{"compound": "BaHfSe3", "space_group": "P6_3/mmc", "method": "optPBE-vdW", "computed bandgap energy [eV]": 0.00}
{"compound": "CrNb4", "space_group": "I4/m", "method": "HSE06", "computed bandgap energy [eV]": 0.00}
{"compound": "Cu2CdSiS2Te2", "space_group": "C2", "method": "HSE12", "computed bandgap energy [eV]": 1.94}
{"compound": "inverse perovskite GeOSr3", "space_group": "Pnma", "system": "+2.4% uniaxial strain along [010]", "method": "GW (G₀W₀@r2SCAN)", "remark": "doubtful: the k-mesh, or the interpolation on it, may be too coarse", "computed bandgap energy [eV]": 0.81}
{"compound": "Ge2Te3", "space_group": "P-31m", "system": "+1% uniaxial strain along [0001]", "method": "HSE06", "computed bandgap energy [eV]": 0.00}
{"compound": "HRhS2", "space_group": "Pmn2_1", "system": "+1.6% biaxial strain in the (010) plane", "method": "sX-LDA", "remark": "doubtful: the k-points may have missed a band edge, or a crossing of bands", "computed bandgap energy [eV]": 1.37}
{"compound": "AgZn5", "space_group": "F-43m", "method": "HSE12s", "computed bandgap energy [eV]": 0.00}
{"compound": "Hf4InRu5", "space_group": "P4/mmm", "method": "HSE06", "computed bandgap energy [eV]": 0.00}